A pair made of F substituting for O and a vacant Al site in sapphire (Al₂O₃) (in the q = -2 charge state) was studied in DFT (r2SCAN) (remark: such values missed their lab check, which had only other elements), where its initial-state Al 2p binding-energy shift from the perfect crystal (one atom 5.8 Å from the defect's centre) equals -0.95 eV.